| Crystal | System | Functional | Remark | E_reaction (passivation, Cl2 reservoir) at E_F = E_midgap of amorphous InGaZnO4, negative for exothermic [eV] | ΔE for passivation by 2 HCl with H2 released, negative if exothermic, E_F at mid-gap of a-InGaZnO4 [eV] |
|---|---|---|---|---|---|
| single oxygen vacancy with 2 extra Cl near the amorphous SiO2/amorphous InGaZnO4 heterointerface (model 2) | in the amorphous InGaZnO4, 0.5 Å away from interface 1 | DFT-r2SCAN | one site in one model; includes a wider rearrangement of the stack; a lower structure may be missing; not checked against measurements | -2.43 | -0.50 |